At the optB86b-vdW on r²SCAN geometries level, beryllium diffusing by the vacancy mechanism in V2N in P-31m, #162 (on V's site, paired with a vacancy of V, rich limits set by the pure elements or spontaneous vacancies, ignoring other compounds) (remark: the same calculation in r2SCAN missed its lab check; a structure wasn't relaxed in its final electronic state; diffusion in real samples may be far faster) shows an E_a for diffusion, equilibrium c_v, V-rich of 4.96 eV and an E_a for diffusion, equilibrium c_v, N-rich of 3.31 eV.

At the r²SCAN-D4/SMD//B3LYP-D4 level, the solution-phase oxidation by HO2⁻ of the Ge–Si linkage in GeH2(SiH3)–SiH3 (a cluster mimicking SiGe, with water as solvent) (4 further explicit waters, etchant at 1 mol/L, multistep oxidation) (remark: this method missed its lab check; the change with temperature is unreliable; ωB97M-V's barriers for Ge and SiGe are far above those from measured etch rates) shows a log10 of the per-bond transition state theory rate in s⁻¹ at 80 °C in 1 M etchant of 4.8.

According to HSE06, Sb on Si's site next to a vacancy of Si in zinc-blende SiGe in F-43m (an ordered alloy, net spin 0 μB at charge +1 and 1 μB at charge 0) (remark: the same atoms are lower as another defect; the spin is unsure; such energies were too low in their lab check) has an E_em^vert (e⁻ capture, initial q = +1) of 0.71 eV, a vertical optical ionization energy, electron to the conduction band, initial charge state 0 of 0.95 eV, an E_em^vert (h⁺ capture, initial q = 0) of 0.14 eV and a vertical valence-band-to-defect transition energy, initial charge +1 of 0.38 eV.

According to PBEsol, the band of the in-plane vibration of H bonded to three W (mixed with the up-and-down vibration of H bonded to three W; the higher in wavenumber of 2 such; one mode per cell) at the reacting site before the step Cl* + H* → HCl (earlier: HCl dissociates at a bond to H) on clean W(110) (1.1 nm² cell) (remark: not checked against measurements) has an infrared intensity I_⊥ (per cell, field perpendicular to the surface plane) of 0.2 km/mol.

According to CCSD(T)//ωB97X-D3(BJ), the insertion reaction SiBr4 + SiHCl → SiHBrClSiBr3 in the gas phase has a Δ_rH(298 K) of -199.8 kJ/mol.

According to PW6B95-D3(BJ)//ωB97X-D3(BJ), the homogeneous gas-phase step V(N(CH3)2)4 + CH3 ⟶ CH4 + V(CH3NCH2)(N(CH3)2)3 (remark: the same calculation in ωB97M-V missed its lab check on activation energies) has a 298 K activation enthalpy for the triplet channel measured from the separated-reactant asymptote of 15.8 kJ/mol.

At the rev-vdW-DF2 level, a single Pt atom adsorbed on the Cl-passivated Si(100)-2×1 surface with one Cl per dimer atom (remark: the same calculation in r2SCAN+rVV10 missed its lab check on metal adatoms; the adatom is metastable, as it's lower once it enters or rearranges the surface) shows an adatom adsorption energy E_ads (gas-phase atom as zero, negative if bound) of -4.876 eV.

At the HSE06 ΔSCF on r²SCAN+rVV10 geometries level, an O atom (bonded to C, and to Si of the surface; one of 2 alike) of intact adsorbed CoCp(CO)2 on clean β-Si3N4(0001) surface (coverage 0.67 per nm²) (remark: not checked against measurements; the surface is metastable, as it has a lower form) shows a core-level O 1s binding-energy shift (relative to O bonded to C in gaseous CoCp(CO)2) of -1.11 eV.